First-principles data

cubic Laves phase ZrV2, on the lattice of ZrMo2 / DFT-PBE / electronic density of states near the Fermi level (within about 0.2 eV) 2.684 states/eV per atom
PbSi3C2Ge2 in P3m1 / r2SCAN+rVV10 / electronic density of states near the Fermi level (within about 0.2 eV) 0.167 states/eV per atom
Cu2CdSnO4 in P4mm / r2SCAN+rVV10 / electronic density of states near the Fermi level (within about 0.2 eV) 0.276 states/eV per atom / spin polarization around the Fermi energy -21.77 %
AgAl in P-6m2 / WC / electronic density of states near the Fermi level (within about 0.2 eV) 0.233 states/eV per atom / average Fermi velocity 9.844 10⁵ m/s
Co3Pd2Ge2Si3 in Cmmm / rev-vdW-DF2 / electronic density of states near the Fermi level (within about 0.2 eV) 0.538 states/eV per atom
AuLi in P6_3/mmc, on the lattice of AuSn / DFT-PBE / electronic density of states near the Fermi level (within about 0.2 eV) 0.292 states/eV per atom / average Fermi velocity 8.056 10⁵ m/s
Ba2TiTaO6 in P4/mmm, +2% biaxial strain in the (100) plane / DFT-PBEsol / electronic density of states near the Fermi level (within about 0.2 eV) 0.252 states/eV per atom
Co2AgCu in P-6m2 / DFT-PBE / electronic density of states near the Fermi level (within about 0.2 eV) 1.030 states/eV per atom / average Fermi velocity 3.196 10⁵ m/s / spin polarization around the Fermi energy -70.55 % / largest local spin magnetic moment μ_spin 1.825 μ_B